Simulation summary

1. β-Si3N4(0001) with 6.0 × 10¹⁴ NH2/cm² and 6.0 × 10¹⁴ NH/cm², etch step (*N)2(*NH)Si(CH3) + HF(g) + H2O(g) → (*N)2(*NH)SiF + CH4(g) + H2O(g) (HF replacing CH3, with H2O as the proton's relay), cell area 1.50 nm²: rev-vdW-DF2//r²SCAN+rVV10 (remark: not checked against measurements; a proton is already shared or passed in the adsorbed state) E_coads (both molecules before reaction, negative when bound) -1.34 eV